Calculated properties

- cubic Ni₃Th₃Sb₄ [I4̄3d], (110) face: RPBE RPBE adsorption energy of C 2.35 eV
- tetragonal GaNbSb [P4/nmm], (100) face: RPBE RPBE adsorption energy of C 0.95 eV
- tetragonal WSi [P4/nmm], (110) face, slab: large: RPBE RPBE adsorption energy of C 1.48 eV, RPBE adsorption energy of O -0.72 eV, RPBE adsorption energy of C relative to that of O 2.20 eV
- monoclinic Au₁₁Ni₆Ge₇ [P2₁], (001) face, slab: large: RPBE RPBE adsorption energy of C 3.87 eV
- B20 osmium monosilicide, (100) face: RPBE RPBE adsorption energy of C 2.34 eV
- tetragonal ordered WGe₀.₅Si₁.₅ [P4/nmm], (110) face, slab: large: RPBE RPBE adsorption energy of C 1.74 eV, RPBE adsorption energy of O -0.72 eV, RPBE adsorption energy of C relative to that of O 2.46 eV
- monoclinic GaRu₂As [P2₁]: RPBE (remark: +1.59 eV and +2.05 eV on other faces) RPBE adsorption energy of C 2.64 eV
- hexagonal SnFe₃, (101̄0) face: RPBE RPBE adsorption energy of C 1.75 eV, RPBE adsorption energy of O -0.02 eV, RPBE adsorption energy of C relative to that of O 1.77 eV